{"compound": "RbCdInBr6", "space_group": "P312", "method": "PBEsol", "E_f [eV per atom]": -1.20}
{"compound": "TaTi4C5(001) surface", "space_group": "I4/m", "system": "d_slab = 8.7 Å", "method": "PBEsol", "WF [eV]": 4.20}
{"compound": "TiNbW4N6", "space_group": "Pmm2", "system": "neutral Ti vacancy defect, 48-atom supercell, referenced to the pure elements", "method": "r2SCAN", "defect formation energy [eV]": 1.81}
{"compound": "Ni4Zn", "space_group": "I4/m", "method": "PBEsol+DMFT", "largest long-lived d-shell local moment in the paramagnetic state [Bohr magnetons]": 0.221, "largest instantaneous d-shell magnetic moment [Bohr magnetons]": 0.999, "quasiparticle mass renormalisation": 2.033}
{"compound": "BaSrIn(110) surface", "space_group": "F-43m", "system": "d_slab = 11.5 Å", "method": "HSE03", "WF [eV]": 2.70}
{"compound": "TlHCl2", "space_group": "P2_1/m", "system": "two-dimensional crystal, 2L", "method": "HSE06", "electron affinity [eV]": 3.13}
{"compound": "Pb4At7I", "space_group": "Cm", "method": "rVV10", "E_f [eV per atom]": -0.73}
{"compound": "Ta4AuC2P", "space_group": "P-6m2", "system": "neutral Au-on-Ta antisite defect (site 1 of 2), supercell of 32 atoms", "method": "OFR2", "electronic density of states near the Fermi level (within about 0.4 eV) [states/eV per atom]": 0.411}
{"compound": "Ag4Cu(0001) surface", "space_group": "R-3m", "system": "d_slab = 11.4 Å", "method": "r2SCAN", "WF [eV]": 4.52}
{"compound": "Zr2AuAg", "space_group": "I4/mmm", "system": "(100) surface, 6.3 Å film", "method": "mTASK", "calculated energy band gap [eV]": 0.00}
{"compound": "Ti5In6(001) surface", "space_group": "Immm", "system": "d_slab = 6.6 Å", "method": "PET-OMat-S (machine-learned potential)", "γ_surf [J/m^2]": 1.17}
{"compound": "K4H2ClBr", "space_group": "P2/m", "method": "r2SCAN", "calculated max. energy gap near E_F [eV]": 4.129, "calculated energy gap between occupied and unoccupied states [eV]": 4.129}